[r2SCAN+rVV10] Fr2Mg2Te3 (francium magnesium telluride) (C2/m): energy of formation = -1.18 eV per atom
[r2SCAN meta-GGA] CaRh3O4 (calcium rhodium oxide) (Pm-3n): energy of formation = -1.42 eV per atom
[r2SCAN meta-GGA] BaIn(BO3)F2 (P63/m): energy of formation = -2.93 eV per atom
[r2SCAN+U] PbGa2UI8 (P2/m): energy of formation = -0.72 eV per atom
[r2SCAN meta-GGA] Ba2Mg5Ag5 intermetallic (Pmmm): energy of formation = -0.19 eV per atom
[r2SCAN+rVV10] Y3Se2S2 (C2/m): energy of formation = -2.29 eV per atom
[r2SCAN+rVV10] Tl2MgHgCl6 (thallium magnesium mercury chloride) (P2_1/c): energy of formation = -1.40 eV per atom
[r2SCAN meta-GGA] CaLa3In12 (P4/mmm): energy of formation = -0.54 eV per atom
[r2SCAN meta-GGA] ZrPt2 (Pnma): energy of formation = -1.09 eV per atom
[r2SCAN+rVV10] K2TlInSe4 (I-4): energy of formation = -0.90 eV per atom
[r2SCAN meta-GGA] ScNi2In2 intermetallic (P4/nmm): energy of formation = -0.18 eV per atom
[r2SCAN meta-GGA] Pd5Zn2Sb (Fmm2): energy of formation = -0.41 eV per atom
[r2SCAN+rVV10] C2H10Cl4CuN2 (P2_1/c): energy of formation = -0.55 eV per atom
[r2SCAN meta-GGA] Ag3Zn3Al intermetallic (P6_3/m): energy of formation = -0.04 eV per atom
[r2SCAN+rVV10] C9H11Cd2NO13 (P-1): energy of formation = -0.92 eV per atom
[r2SCAN+rVV10] C12H5Cl2N5O7 (P-1): energy of formation = -0.03 eV per atom
[r2SCAN meta-GGA] Rb3SrCd2F9 (rubidium strontium cadmium fluoride) (P-3m1): energy of formation = -3.01 eV per atom
[r2SCAN+rVV10] Cs2UAsSe6 (P-3m1): energy of formation = -0.95 eV per atom
[r2SCAN+rVV10] Rb3Mg2PaSe6 (C2/m): energy of formation = -1.55 eV per atom
[r2SCAN+rVV10] C9H16O5S (P2_1): energy of formation = -0.40 eV per atom
[r2SCAN+rVV10] Ra3USe7 (radium uranium selenide) (Imm2): energy of formation = -1.70 eV per atom
[r2SCAN+rVV10] RaSb (radium antimonide) (P-62m): energy of formation = -1.08 eV per atom
[r2SCAN+rVV10] Ti3IrSe8 (titanium iridium selenide) (R-3m): energy of formation = -1.02 eV per atom
[r2SCAN meta-GGA] PbUO4 (lead uranium oxide) (Pbcm): energy of formation = -2.67 eV per atom
[r2SCAN meta-GGA] ErYMgS4 (Imma): energy of formation = -2.19 eV per atom
[r2SCAN+U] Li2Cu2O(SO4)2 (P4_2/m): energy of formation = -1.63 eV per atom
[r2SCAN meta-GGA] Ca3Ru2Zn9 intermetallic (Immm): energy of formation = -0.23 eV per atom
[r2SCAN meta-GGA] NaTlS2O7 (P-1): energy of formation = -1.56 eV per atom
[r2SCAN meta-GGA] TbCu2Si2 (terbium copper silicide) (I4/mmm): energy of formation = -0.65 eV per atom
[r2SCAN+rVV10] C9H13NO6S (P2_1): energy of formation = -0.52 eV per atom
[r2SCAN meta-GGA] Ti6AuSn intermetallic (Pm-3): energy of formation = -0.36 eV per atom
[r2SCAN meta-GGA] V4C2As (Pnma): energy of formation = -0.60 eV per atom